First-principles data

Compound & Case & Method & Remark & C-Si MBO (additional reactant–reactant bond) & Total Hirshfeld charge of the reactant 1 fragment [e] \\
\hline
transition state of the gas-phase reaction Hf(CH3)2Cp2 + cyclo[OSiH2OSiH2OSiH2] → Hf(OSiH2OSiH2OSiH2(cyclo[CHCHCHCHCH]))(CH3)2Cp & singlet path; second reactant: a molecular model of a siloxane ring of three Si; surface modeled: silica & ωB97X-D3(BJ) & another of the model's groups binds in the highest saddle, which may lie too low & 0.31 & 0.02 \\